Simulation summary

Hf-doped wurtzite ZnO with Hf on 4.17% of cation sites and charge-compensating vacancies on 4.17% of cation sites (no applied stress, one SQS realization with cell contents Zn$_{44}$Hf$_2$O$_{48}$, uniformly poled (one domain)) was studied in DFT (r2SCAN) (remark: the same calculation in r2SCAN+rVV10 missed its lab check), where its piezoelectric constant d33 equals 14.5 pm/V, its piezoelectric constant d31 equals -6.8 pm/V, its piezoelectric constant d15 equals -13.1 pm/V and its piezoelectric constant d33,f of a clamped film (along c) equals 6.17 pm/V.
Within DFT (r2SCAN), La-doped wurtzite Zn$_{0.67}$Mg$_{0.33}$O with La on 8.33% of cation sites and charge-compensating vacancies on 4.17% of cation sites (no applied stress, one SQS realization with cell contents Zn$_{26}$Mg$_{16}$La$_4$O$_{48}$, uniformly poled (one domain)) (remark: the same calculation in r2SCAN+rVV10 missed its lab check) is found to have a piezoelectric constant d33 of 20.4 pm/V, a piezoelectric constant d31 of -8.9 pm/V, a piezoelectric constant d15 of -24.4 pm/V and a piezoelectric constant d33,f of a clamped film (along c) of 10.73 pm/V.
Hf$_{0.5}$Zr$_{0.5}$O$_2$:Te (Pca2₁, Te on 12.5% of cation sites) (zero stress, single Hf$_{14}$Zr$_{14}$Te$_4$O$_{64}$ SQS, single domain, axis 1 ∥ long axis, axis 3 ∥ P (fluorite reference)) was studied in DFT (PBEsol) (remark: not checked against measurements; functionals disagree widely), where its piezoelectric constant d33 equals -0.7 pm/V and its piezoelectric constant d33,f of a clamped film (along c) equals -2.46 pm/V.
polar orthorhombic (Pca21) Hf0.5Zr0.5O2 with S on 3.12% of the anion sites (stress-free, one quasi-random Hf16Zr16O62S2 cell, single domain, axis 1 the long one and 3 along the polarization as counted from fluorite) was studied in DFT (LDA) (remark: not checked against measurements), where its piezoelectric constant d33 equals -3.7 pm/V, its piezoelectric constant d31 equals -0.4 pm/V, its piezoelectric constant d32 equals -2.5 pm/V, its piezoelectric constant d15 equals -1.6 pm/V, its piezoelectric constant d24 equals 9.1 pm/V and its piezoelectric constant d33,f of a clamped film (along c) equals -4.77 pm/V.
wurtzite-type Ga$_{0.75}$Sc$_{0.25}$N with lutetium substituted on 4.17% of the cation sites (no applied stress, one SQS realization with cell contents Ga$_{34}$Sc$_{12}$Lu$_2$N$_{48}$, uniformly poled (one domain)) was studied in DFT (LDA) (remark: the same calculation in r2SCAN+rVV10 missed its lab check), where its piezoelectric constant d33 equals 11.8 pm/V, its piezoelectric constant d31 equals -4.7 pm/V, its piezoelectric constant d15 equals -3.8 pm/V and its piezoelectric constant d33,f of a clamped film (along c) equals 7.02 pm/V.
(Mg, Ta)-codoped w-AlN with Mg on 25% and Ta on 12.5% of cation sites (no applied stress, one SQS realization with cell contents Al$_{30}$Mg$_{12}$Ta$_6$N$_{48}$, uniformly poled (one domain)) was studied in DFT (r2SCAN) (remark: the same calculation in r2SCAN+rVV10 missed its lab check), where its piezoelectric constant d33 equals 12.4 pm/V, its piezoelectric constant d31 equals -4.4 pm/V, its piezoelectric constant d15 equals -2.7 pm/V and its piezoelectric constant d33,f of a clamped film (along c) equals 8.33 pm/V.
(Be, Hf)-codoped w-AlN with Be on 16.7% and Hf on 16.7% of cation sites (no applied stress, one SQS realization with cell contents Al$_{32}$Be$_8$Hf$_8$N$_{48}$, uniformly poled (one domain)) was studied in DFT (r2SCAN) (remark: the same calculation in r2SCAN+rVV10 missed its lab check), where its piezoelectric constant d33 equals 13.9 pm/V, its piezoelectric constant d31 equals -5.0 pm/V, its piezoelectric constant d15 equals -0.8 pm/V and its piezoelectric constant d33,f of a clamped film (along c) equals 9.06 pm/V.
wurtzite AlN with In on 8.33% of the cation sites (stress-free, one quasi-random Al44In4N48 cell, single domain) was studied in DFT (LDA) (remark: the same calculation in r2SCAN+rVV10 missed its lab check), where its piezoelectric constant d33 equals 5.8 pm/V, its piezoelectric constant d31 equals -2.5 pm/V, its piezoelectric constant d15 equals -3.6 pm/V and its piezoelectric constant d33,f of a clamped film (along c) equals 4.27 pm/V.
Within DFT (LDA), polar orthorhombic (Pca21) ZrO$_2$ with Y on 6.25% of the cation sites and compensating vacancies on 1.56% of the O sites, with the dopants filling adjacent cation planes in turn, normal to the polar phase's b axis (fully relaxed (zero stress), Zr$_{30}$Y$_2$O$_{63}$ supercell, single ferroelectric domain, Voigt axes 1 ∥ long lattice vector and 3 ∥ P counted from fluorite) (remark: not checked against measurements) is found to have a piezoelectric constant d33 of -4.1 pm/V, a piezoelectric constant d31 of 0.6 pm/V, a piezoelectric constant d32 of -3.6 pm/V, a piezoelectric constant d15 of -1.3 pm/V, a piezoelectric constant d24 of 9.6 pm/V and a piezoelectric constant d33,f of a clamped film (along c) of -5.17 pm/V.
polar orthorhombic (Pca21) ZrO2 with Sb on 6.25% of the cation sites and compensating vacancies on 1.56% of the O sites (stress-free, one quasi-random Zr30Sb2O63 cell, single domain, axis 1 the long one and 3 along the polarization as counted from fluorite) was studied in DFT (r2SCAN) (remark: not checked against measurements), where its piezoelectric constant d33 equals -1.4 pm/V, its piezoelectric constant d31 equals -4.0 pm/V, its piezoelectric constant d32 equals -2.8 pm/V, its piezoelectric constant d15 equals -4.3 pm/V, its piezoelectric constant d24 equals 8.6 pm/V and its piezoelectric constant d33,f of a clamped film (along c) equals -3.42 pm/V.
Within r²SCAN+rVV10, (Ca, Si)-codoped w-Al$_{0.67}$Sc$_{0.33}$N with Ca on 2.08% and Si on 2.08% of cation sites (no applied stress, one SQS realization with cell contents Al$_{30}$Sc$_{16}$SiCaN$_{48}$, uniformly poled (one domain)) (remark: this method missed its lab check) is found to have a piezoelectric constant d33 of 22.7 pm/V, a piezoelectric constant d31 of -8.2 pm/V, a piezoelectric constant d15 of -2.7 pm/V and a piezoelectric constant d33,f of a clamped film (along c) of 12.17 pm/V.
Within DFT (r2SCAN), Pca21-phase ZrO$_2$ doped with 3.12% Al and 3.12% Y (cation-site basis) and containing 1.56% compensating O vacancies (O-site basis) (zero stress, single Zr$_{30}$AlYO$_{63}$ SQS, single domain, axis 1 ∥ long axis, axis 3 ∥ P (fluorite reference)) (remark: not checked against measurements) is found to have a piezoelectric constant d33 of -2.0 pm/V, a piezoelectric constant d31 of -4.6 pm/V, a piezoelectric constant d32 of -2.5 pm/V, a piezoelectric constant d15 of -3.9 pm/V, a piezoelectric constant d24 of 10.5 pm/V and a piezoelectric constant d33,f of a clamped film (along c) of -3.93 pm/V.
Within DFT (PBEsol), polar orthorhombic (Pca21) Hf0.5Zr0.5O2 with La on 3.12% of the cation sites, Gd on 3.12% of the cation sites and compensating vacancies on 1.56% of the O sites (stress-free, one quasi-random Hf15Zr15LaGdO63 cell, single domain, axis 1 the long one and 3 along the polarization as counted from fluorite) (remark: not checked against measurements) is found to have a piezoelectric constant d33 of -2.7 pm/V, a piezoelectric constant d31 of -1.7 pm/V, a piezoelectric constant d32 of -3.1 pm/V, a piezoelectric constant d15 of -2.6 pm/V, a piezoelectric constant d24 of 8.4 pm/V and a piezoelectric constant d33,f of a clamped film (along c) of -4.32 pm/V.
Within r²SCAN+rVV10, polar o-HfO$_2$ (Pca21) with 12.5% Al on the cation sublattice, 3.12% compensating vacancies on the O sublattice and sequential dopant filling of neighboring cation planes normal to the a axis (fully relaxed (zero stress), Hf$_{28}$Al$_4$O$_{62}$ supercell, single ferroelectric domain, Voigt axes 1 ∥ long lattice vector and 3 ∥ P counted from fluorite) (remark: not checked against measurements; uncertain, as one strain is very soft) is found to have a piezoelectric constant d33 of -4.4 pm/V, a piezoelectric constant d31 of -5.9 pm/V, a piezoelectric constant d32 of -1.0 pm/V, a piezoelectric constant d15 of -5.1 pm/V and a piezoelectric constant d24 of 7.1 pm/V.
Within DFT (PBEsol), wurtzite-type AlN with erbium substituted on 4.17% of the cation sites (no applied stress, one SQS realization with cell contents Al$_{46}$Er$_2$N$_{48}$, uniformly poled (one domain)) (remark: the same calculation in r2SCAN+rVV10 missed its lab check) is found to have a piezoelectric constant d33 of 7.0 pm/V, a piezoelectric constant d31 of -2.9 pm/V, a piezoelectric constant d15 of -3.4 pm/V and a piezoelectric constant d33,f of a clamped film (along c) of 5.04 pm/V.
Within r²SCAN+rVV10, wurtzite-type Ga$_{0.75}$Sc$_{0.25}$N with aluminum substituted on 33.3% of the cation sites (no applied stress, one SQS realization with cell contents Ga$_{20}$Al$_{16}$Sc$_{12}$N$_{48}$, uniformly poled (one domain)) (remark: this method missed its lab check) is found to have a piezoelectric constant d33 of 11.0 pm/V, a piezoelectric constant d31 of -4.2 pm/V, a piezoelectric constant d15 of -3.1 pm/V and a piezoelectric constant d33,f of a clamped film (along c) of 6.97 pm/V.
Within DFT (LDA), HfO$_2$:Ce (Pca2₁, Ce on 9.38% of cation sites) (zero stress, single Hf$_{29}$Ce$_3$O$_{64}$ SQS, single domain, axis 1 ∥ long axis, axis 3 ∥ P (fluorite reference)) (remark: not checked against measurements) is found to have a piezoelectric constant d33 of -3.2 pm/V, a piezoelectric constant d31 of -1.0 pm/V, a piezoelectric constant d32 of -1.5 pm/V, a piezoelectric constant d15 of -1.0 pm/V, a piezoelectric constant d24 of 8.2 pm/V and a piezoelectric constant d33,f of a clamped film (along c) of -4.12 pm/V.
Within DFT (r2SCAN), polar orthorhombic (space group No. 29, Pca2_1) Hf$_{0.5}$Zr$_{0.5}$O$_2$ containing W on 12.5% of cation sites and compensating cation-site vacancies on 6.25% of cation sites (zero stress, single Zr$_{14}$Hf$_{12}$W$_4$O$_{64}$ SQS, single domain, axis 1 ∥ long axis, axis 3 ∥ P (fluorite reference)) (remark: not checked against measurements; the polar phase is strongly distorted; uncertain, as one strain is very soft; functionals disagree widely) is found to have a piezoelectric constant d33 of -3.3 pm/V.
Pca21-phase HfO$_2$ doped with 6.25% La and 6.25% Sc (cation-site basis) and containing 3.12% compensating O vacancies (O-site basis) (zero stress, single Hf$_{28}$La$_2$Sc$_2$O$_{62}$ SQS, single domain, axis 1 ∥ long axis, axis 3 ∥ P (fluorite reference)) was studied in hybrid DFT (HSE06) (remark: not checked against measurements), where its piezoelectric constant d33 equals -2.2 pm/V, its piezoelectric constant d31 equals -3.8 pm/V, its piezoelectric constant d32 equals -2.5 pm/V, its piezoelectric constant d15 equals -4.7 pm/V, its piezoelectric constant d24 equals 4.8 pm/V and its piezoelectric constant d33,f of a clamped film (along c) equals -3.88 pm/V.
Within DFT (PBEsol), Pca21-phase HfO$_2$ doped with 3.12% Y and 3.12% Gd (cation-site basis) and containing 1.56% compensating O vacancies (O-site basis) (zero stress, single Hf$_{30}$YGdO$_{63}$ SQS, single domain, axis 1 ∥ long axis, axis 3 ∥ P (fluorite reference)) (remark: not checked against measurements) is found to have a piezoelectric constant d33 of -2.2 pm/V, a piezoelectric constant d31 of -2.1 pm/V, a piezoelectric constant d32 of -2.1 pm/V, a piezoelectric constant d15 of -2.4 pm/V, a piezoelectric constant d24 of 7.4 pm/V and a piezoelectric constant d33,f of a clamped film (along c) of -3.53 pm/V.
Within r²SCAN+rVV10, (Ca, Zr)-codoped w-GaN with Ca on 16.7% and Zr on 16.7% of cation sites (no applied stress, one SQS realization with cell contents Ga$_{32}$Ca$_8$Zr$_8$N$_{48}$, uniformly poled (one domain)) (remark: this method missed its lab check) is found to have a piezoelectric constant d33 of 12.8 pm/V, a piezoelectric constant d31 of -5.6 pm/V, a piezoelectric constant d15 of -4.9 pm/V and a piezoelectric constant d33,f of a clamped film (along c) of 6.94 pm/V.
(Ca, Nb)-codoped w-GaN with Ca on 4.17% and Nb on 2.08% of cation sites (no applied stress, one SQS realization with cell contents Ga$_{45}$Ca$_2$NbN$_{48}$, uniformly poled (one domain)) was studied in DFT (r2SCAN) (remark: the same calculation in r2SCAN+rVV10 missed its lab check), where its piezoelectric constant d33 equals 3.2 pm/V, its piezoelectric constant d31 equals -1.6 pm/V, its piezoelectric constant d15 equals -3.1 pm/V and its piezoelectric constant d33,f of a clamped film (along c) equals 2.28 pm/V.
(B, Y)-codoped w-AlN with B on 12.5% and Y on 12.5% of cation sites (no applied stress, one SQS realization with cell contents Al$_{36}$B$_6$Y$_6$N$_{48}$, uniformly poled (one domain)) was studied in DFT (PBEsol) (remark: the same calculation in r2SCAN+rVV10 missed its lab check), where its piezoelectric constant d33 equals 11.7 pm/V, its piezoelectric constant d31 equals -5.1 pm/V, its piezoelectric constant d15 equals -5.6 pm/V and its piezoelectric constant d33,f of a clamped film (along c) equals 6.38 pm/V.
ferroelectric orthorhombic (Pca2_1) Hf$_{0.75}$Zr$_{0.25}$O$_2$ with 6.25% uncompensated oxygen vacancies (per O site) (zero stress, single Hf$_{24}$Zr$_8$O$_{60}$ SQS, single domain, axis 1 ∥ long axis, axis 3 ∥ P (fluorite reference)) was studied in DFT (r2SCAN) (remark: not checked against measurements), where its piezoelectric constant d33 equals -3.4 pm/V, its piezoelectric constant d31 equals -2.0 pm/V, its piezoelectric constant d32 equals -1.8 pm/V, its piezoelectric constant d15 equals -1.7 pm/V, its piezoelectric constant d24 equals 6.9 pm/V and its piezoelectric constant d33,f of a clamped film (along c) equals -4.64 pm/V.